Task: estimate the LDA result for MnNi3 (Pm-3m, cubic) (+0.8% biaxial strain in the (110) plane) (remark: doubtful).
Answer: DOS at E_F 1.527 states/eV per atom